Simulation summary

bare (-111) surface of monoclinic HfO2, surface Hf atom (bonded to 6 O, and to C of the adsorbate; 0.8 Å below the adsorbate-free surface's top heavy atom) beside intact adsorbed AlEt3, adsorption density 0.76 nm⁻² by PBEsol ΔSCF on r²SCAN+rVV10 geometries (remark: its lab check passed, but had no case like this; less sure for a transition metal in a compound) -> ΔE_B(Hf 4f7/2) relative to the substrate line 0.02 eV